1. Ti vacancy in a stack of amorphous HfO2 between TiN(001) electrodes, electrode termination layer at interface 1, bonded to 5 N and 1 O atoms, sheet density 8.6×10¹³/cm²: r²SCAN (remark: one site in one model; only its sign was checked against measurements) shift in electron barrier height (positive if the EWF increases) 0.15 eV